{"formula": "BaSrNBr", "sg": "P2/m", "xc": "PET-OMAD-S (machine-learned potential)", "heat of formation [eV atom⁻¹]": -1.3}
{"formula": "defect chalcopyrite CdGa2Te4", "xc": "GGA-PBE", "heat of formation [eV atom⁻¹]": -0.4}